Within DFT (r2SCAN), a Ga atom (neighbours O at 1.81, 1.85, 1.85 and 1.93 Å; nearest metal Zn at 2.88 Å; 6.28 Å from the defect) at an O vacancy holding one H (charge 0; as H on metal; the missing O was bonded to 1 In, 1 Ga and 1 Zn; nearest metals Zn at 1.8 Å, In at 2.4 Å, Ga at 2.8 Å, In at 3.2 Å and Zn at 3.4 Å) in low-density amorphous structure of InGaZnO4 at 5.53 grams per cubic centimetre (remark: not checked against measurements; a learned potential made the glass; it may ionize in a larger cell; this method's Ga and In couplings were 30 to 70% too small in two measured radicals; the isotropic part lacks core polarization; this form is never the stable one in HSE06) is found to have an isotropic ⁶⁹Ga hyperfine coupling of 66.8 MHz, a principal ⁶⁹Ga hyperfine value (smallest in size) of 65.2 MHz, a principal ⁶⁹Ga hyperfine value (middle in size) of 65.5 MHz and a principal ⁶⁹Ga hyperfine value (largest in size) of 69.6 MHz.
a-SiO2 (free OH termination) + 2.8 HF(ads)/nm² in a rearranged geometry (1.45 nm² cell) was studied in r2SCAN+rVV10 (remark: a rebuilt layer, which a real surface needn't reach; from a provisional projection; one patch of a glass that a learned potential made), where its mean ICOHP of the intact back bonds to Si before the modification (lifted surface O bonded to 1 H of the added atoms) equals -8.79 eV and its mean ICOHP of the intact back bonds to Si after the modification (lifted surface O bonded to 1 H of the added atoms) equals -8.89 eV.
The etch step *HfF2 + *O + HF(g) + H2O(g) → *HfF2-F + *O-H + H2O(g) (HF splitting its H-F bond over HfF2 and O, with H2O as the proton's relay) on fluorinated monoclinic HfO2(001), with 7.6 bridging F per nm² (1.06 nm² cell) was studied in rev-vdW-DF2//r2SCAN+rVV10 (remark: not checked against measurements; the surface is metastable, as it has a lower form), where its co-adsorption energy of both molecules before reaction (negative if bound) equals -1.85 eV, its reaction energy (from the separated reactants to the separated products) equals -1.43 eV, its reaction energy (from the separated reactants to the adsorbed products, before desorption) equals -2.05 eV and its desorption energy of the gaseous product equals 0.62 eV.
the gas-phase reaction Hf(NHtBu)(NMe2)3 → Hf(NMe2)3 + NHtBu was studied in a collision-limit estimate on r2SCAN-D4//PBE0-D3(BJ) (remark: not checked against measurements), where its log10 of an upper bound on the high-pressure rate constant in s⁻¹ (200 °C) equals -23.9, its log10 of an upper bound on the high-pressure rate constant in s⁻¹ (300 °C) equals -16.2 and its log10 of an upper bound on the high-pressure rate constant in s⁻¹ (400 °C) equals -10.8.